First-principles data

Crystal  Symmetry  System  Theory  Result
TaMo3Ge4Si4  Pm  neutral Si vacancy (next to 3 Ge, 3 Mo, 2 Si and 2 Ta), 24-atom cell  r2SCAN meta-GGA  average displacement of first-nearest-neighbor atoms away from the defect site 0.014 Å; maximum host-atom displacement Δr$_{max}$ 0.072 Å
M-YTaO4  C2/c  Ca substituting for Ta, 1 in 4  r2SCAN meta-GGA  cell spin magnetic moment 3 μB
intermetallic MgTaRu$_2$  Fm$\bar{3}$m  (110) facet, 4.4 Å thick film  HLE17  electronic density of states near the Fermi level (within about 0.2 eV) 1.126 states/eV per atom
Ba5Bi2P  P-1  neutral Ba vacancy (13-fold site), 32-atom cell  HSE06 hybrid DFT  electronic density of states near the Fermi level (within about 0.4 eV) 0.300 states/eV per atom
RuN2  Pnnm  (100) surface, 4.1 Å film  MACE-MPA-0 (machine-learned potential)  surface energy per unit area 1.09 J/m²
intermetallic Ir$_4$Co$_5$  I4/mmm  (110) facet, 11.0 Å thick film  PET-OMat-S (machine-learned potential)  surface energy per unit area 2.71 J/m²
HgCu$_2$GeTe$_4$  Pmn2$_1$  -  HSE06 hybrid DFT  theoretical energy band gap 0.48 eV
Ti4TaN4  I4/m  W substituting for Ti, 1 in 16  HSE06 hybrid DFT  energy of substitution 2.91 eV